First-principles data

compound  symmetry  system  functional  remark  formation energy E_f [eV]
Li3LaAt6  C2  neutral Li vacancy (site 2 of 3), 30-atom cell, from the pure elements  HSE  doubtful: it includes the strain energy of another functional's geometry  3.43
tetragonal ScTiCu4GaAl  P4/mmm, #123  neutral Al vacancy, 32-atom cell, chemical potentials of the pure elements  GGA-PBEsol  -  2.96
monoclinic InGa6P2As5  Cm, #8  neutral Ga vacancy (site 1 of 6), 28-atom cell, chemical potentials of the pure elements  r²SCAN  -  3.94
cubic PbTe2  Pa-3, #205  neutral Pb-on-Te antisite defect, supercell size: 24 atoms, chemical potential limit: Pb-rich  LDA  -  0.46